Simulation summary

Within DFT (r2SCAN), Pt₃CuZn₂ (P4/mmm, tetragonal) is found to have a Cu-site Vzz of -0.46 ×10²¹ V/m², an asymmetry parameter of the electric field gradient at Cu of 0.00, a magnitude of the Cu quadrupole coupling constant of 2.43 MHz, a highest-frequency Cu NQR line of 1.22 MHz, a Zn-site Vzz of -2.41 ×10²¹ V/m² and an asymmetry parameter of the electric field gradient at Zn of 0.00.
Within DFT (r2SCAN), trisilver arsenate (C2/c, monoclinic) is found to have an As-site Vzz of -0.89 ×10²¹ V/m², an asymmetry parameter of the electric field gradient at As of 0.34, a magnitude of the As quadrupole coupling constant of 6.66 MHz and a highest-frequency As NQR line of 3.39 MHz.
Within r2SCAN+rVV10, GaTeCl (Pnnm, orthorhombic) is found to have a Cl-site Vzz of 17.1 ×10²¹ V/m², an asymmetry parameter of the electric field gradient at Cl of 0.00, a magnitude of the Cl quadrupole coupling constant of 33.9 MHz and a highest-frequency Cl NQR line of 16.9 MHz.
Within DFT (r2SCAN), MnAuAl₂ (P4/mmm, tetragonal) is found to have a Mn-site Vzz of -0.65 ×10²¹ V/m², an asymmetry parameter of the electric field gradient at Mn of 0.00, a magnitude of the Mn quadrupole coupling constant of 5.18 MHz, a highest-frequency Mn NQR line of 1.55 MHz, an Al-site Vzz of 1.15 ×10²¹ V/m² and an asymmetry parameter of the electric field gradient at Al of 0.39.
Sc₃CSF (P2₁/m, monoclinic) was studied in DFT (r2SCAN), where its F-site Vzz equals -2.35 ×10²¹ V/m² and its asymmetry parameter of the electric field gradient at F equals 0.11.
NaUO₃Cl (P2₁/m, monoclinic) was studied in r2SCAN+rVV10, where its Cl-site Vzz equals -4.79 ×10²¹ V/m², its asymmetry parameter of the electric field gradient at Cl equals 0.28, its magnitude of the Cl quadrupole coupling constant equals 9.46 MHz and its highest-frequency Cl NQR line equals 4.79 MHz.
Rh₅Cu₂SiB₂ (P4/mbm, tetragonal) was studied in DFT (r2SCAN), where its B-site Vzz equals 0.25 ×10²¹ V/m², its asymmetry parameter of the electric field gradient at B equals 0.81, its magnitude of the B quadrupole coupling constant equals 0.247 MHz and its highest-frequency B NQR line equals 0.136 MHz.
Within r2SCAN+rVV10, La₃SiTe₂ (Fddd, orthorhombic) is found to have a Si-site Vzz of 0.25 ×10²¹ V/m² and an asymmetry parameter of the electric field gradient at Si of 0.04.
Ba₂CdUS₆ (C2/m, monoclinic) was studied in r2SCAN+rVV10, where its U-site Vzz equals 6.89 ×10²¹ V/m² and its asymmetry parameter of the electric field gradient at U equals 0.96.
strontium disulfide (I4/mcm, tetragonal) was studied in DFT (r2SCAN), where its Sr-site Vzz equals -0.46 ×10²¹ V/m², its asymmetry parameter of the electric field gradient at Sr equals 0.00, its magnitude of the Sr quadrupole coupling constant equals 3.36 MHz, its highest-frequency Sr NQR line equals 0.560 MHz, its S-site Vzz equals 26.6 ×10²¹ V/m² and its asymmetry parameter of the electric field gradient at S equals 0.01.
Within DFT (r2SCAN), YTiRuSi2 (I-4m2) is found to have an Y-site Vzz of -4.53 ×10²¹ V/m², an asymmetry parameter of the electric field gradient at Y of 0.00, a Ti-site Vzz of 2.67 ×10²¹ V/m², an asymmetry parameter of the electric field gradient at Ti of 0.00, a magnitude of the Ti quadrupole coupling constant of 15.9 MHz and a highest-frequency Ti NQR line of 3.42 MHz.
V₂ZnGa (P4/mmm, tetragonal) was studied in DFT (r2SCAN), where its V-site Vzz equals -0.90 ×10²¹ V/m², its asymmetry parameter of the electric field gradient at V equals 0.86, its magnitude of the V quadrupole coupling constant equals 1.13 MHz, its highest-frequency V NQR line equals 0.222 MHz, its Zn-site Vzz equals -6.21 ×10²¹ V/m² and its asymmetry parameter of the electric field gradient at Zn equals 0.00.
TlCaIO₆ (P-31c, trigonal) was studied in DFT (r2SCAN), where its I-site Vzz equals 1.79 ×10²¹ V/m², its asymmetry parameter of the electric field gradient at I equals 0.00, its magnitude of the I quadrupole coupling constant equals 29.7 MHz, its highest-frequency I NQR line equals 8.91 MHz, its O-site Vzz equals 13.6 ×10²¹ V/m² and its asymmetry parameter of the electric field gradient at O equals 0.68.
Zr₆AgBi (Fmmm, orthorhombic) was studied in DFT (r2SCAN), where its Ag-site Vzz equals 11.4 ×10²¹ V/m², its asymmetry parameter of the electric field gradient at Ag equals 0.66, its Bi-site Vzz equals -19.4 ×10²¹ V/m², its asymmetry parameter of the electric field gradient at Bi equals 0.62, its magnitude of the Bi quadrupole coupling constant equals 198 MHz and its highest-frequency Bi NQR line equals 32.0 MHz.
Ba6Tc2ON6 (R-3) was studied in DFT (r2SCAN), where its Ba-site Vzz equals 7.55 ×10²¹ V/m², its asymmetry parameter of the electric field gradient at Ba equals 0.90, its magnitude of the Ba quadrupole coupling constant equals 43.1 MHz, its highest-frequency Ba NQR line equals 24.3 MHz, its Tc-site Vzz equals 23.9 ×10²¹ V/m² and its asymmetry parameter of the electric field gradient at Tc equals 0.12.
Within r2SCAN+rVV10, C16H13ClN2S (P-1) is found to have a S-site Vzz of 16.2 ×10²¹ V/m², an asymmetry parameter of the electric field gradient at S of 0.63, a magnitude of the S quadrupole coupling constant of 27.1 MHz, a highest-frequency S NQR line of 14.4 MHz, a Cl-site Vzz of 34.9 ×10²¹ V/m² and an asymmetry parameter of the electric field gradient at Cl of 0.14.
Within DFT (r2SCAN), NbCo₄Ga₃ (R-3m, rhombohedral) is found to have a Nb-site Vzz of 0.33 ×10²¹ V/m², an asymmetry parameter of the electric field gradient at Nb of 0.00, a magnitude of the Nb quadrupole coupling constant of 2.58 MHz and a highest-frequency Nb NQR line of 0.430 MHz.
RbSnBr₂Cl (I4/mcm, tetragonal) was studied in r2SCAN+rVV10, where its Rb-site Vzz equals -3.08 ×10²¹ V/m², its asymmetry parameter of the electric field gradient at Rb equals 0.00, its magnitude of the Rb quadrupole coupling constant equals 9.93 MHz, its highest-frequency Rb NQR line equals 4.96 MHz, its Sn-site Vzz equals 1.22 ×10²¹ V/m² and its asymmetry parameter of the electric field gradient at Sn equals 0.00.
Within DFT (r2SCAN), NaVN₂ (I-42d, tetragonal) is found to have a Na-site Vzz of 1.11 ×10²¹ V/m², an asymmetry parameter of the electric field gradient at Na of 0.00, a magnitude of the Na quadrupole coupling constant of 2.79 MHz, a highest-frequency Na NQR line of 1.39 MHz, a V-site Vzz of -0.07 ×10²¹ V/m² and an asymmetry parameter of the electric field gradient at V of 0.00.
C26H37ClO6SSi (P1) was studied in r2SCAN+rVV10, where its Si-site Vzz equals 5.10 ×10²¹ V/m², its asymmetry parameter of the electric field gradient at Si equals 0.15, its S-site Vzz equals 1.71 ×10²¹ V/m², its asymmetry parameter of the electric field gradient at S equals 0.65, its magnitude of the S quadrupole coupling constant equals 2.87 MHz and its highest-frequency S NQR line equals 1.53 MHz.
Na2Ca3PuS6 (C2/m) was studied in DFT (r2SCAN), where its Na-site Vzz equals 0.10 ×10²¹ V/m², its asymmetry parameter of the electric field gradient at Na equals 0.08, its magnitude of the Na quadrupole coupling constant equals 0.251 MHz and its highest-frequency Na NQR line equals 0.126 MHz.
YBiO3 (C2/m) was studied in DFT (r2SCAN), where its Y-site Vzz equals -6.11 ×10²¹ V/m², its asymmetry parameter of the electric field gradient at Y equals 0.13, its Bi-site Vzz equals -53.9 ×10²¹ V/m², its asymmetry parameter of the electric field gradient at Bi equals 0.29, its magnitude of the Bi quadrupole coupling constant equals 550 MHz and its highest-frequency Bi NQR line equals 91.1 MHz.
Within DFT (r2SCAN), LiHP₂O₆ (C2/c, monoclinic) is found to have a Li-site Vzz of -0.163 ×10²¹ V/m², an asymmetry parameter of the electric field gradient at Li of 0.08, a magnitude of the Li quadrupole coupling constant of 0.157 MHz, a highest-frequency Li NQR line of 0.079 MHz, a H-site Vzz of 0.61 ×10²¹ V/m² and an asymmetry parameter of the electric field gradient at H of 0.18.
Within r2SCAN+rVV10, CeSeSI2 (C2/m) is found to have a Se-site Vzz of 49.1 ×10²¹ V/m², an asymmetry parameter of the electric field gradient at Se of 0.07, a S-site Vzz of 19.9 ×10²¹ V/m², an asymmetry parameter of the electric field gradient at S of 0.05, a magnitude of the S quadrupole coupling constant of 33.4 MHz and a highest-frequency S NQR line of 16.7 MHz.